Simulation summary

Q: What does DFT-HSE06 give for CaAl2Si2O8 (space group P-3)?
A: The calculated lowest direct bandgap is 6.876 eV.